Hartree-Fock gives AsNO in I212121, No. 24 a calculated lowest direct band-gap energy E_dir of 12.83 eV.